Computed values

crystal; space group; case; theory; median mean free path (MFP) of heat-conducting phonons [nm]; median group velocity of heat-carrying phonons [km s⁻¹]; median relaxation time of heat-carrying phonons [ps]
gugiaite (BeCa2Si2O7); -; T/K = 600; DFT (r2SCAN); 4.4; 3.7; 0.98
AuO; C2/c; T/K = 600; DFT (r2SCAN); 18; 1.8; 10
Cu2Mg2Ba3P4; P-3m1; T/K = 300; DFT (r2SCAN); 16; 2.4; 7.6
ZnSeO3; Pnma; T/K = 300; DFT (r2SCAN); 5.5; 2.5; 2.0
Ga2CuAsTe2; I-4m2; T/K = 300; r2SCAN+rVV10; 110; 2.1; 50
HfBa4O6; R-3c; T/K = 300; DFT (r2SCAN); 16; 2.1; 7.2
Zn2MgSe3; Cc; T/K = 600; DFT (r2SCAN); 70; 2.2; 27
Ba2HI2F; P-4m2; at 300 K; r2SCAN+rVV10; 13; 1.5; 8.4
BaZn3B2O6F2; P-3; T/K = 300; DFT (r2SCAN); 14; 2.4; 5.3
Zr3Gd4O12; P-1; T/K = 300; DFT (r2SCAN); 42; 3.1; 12
K2S2; P-62m; T/K = 300; r2SCAN+rVV10; 12; 2.2; 4.8
double perovskite YSr2SbO6; -; T/K = 600; DFT (r2SCAN); 14; 3.1; 4.1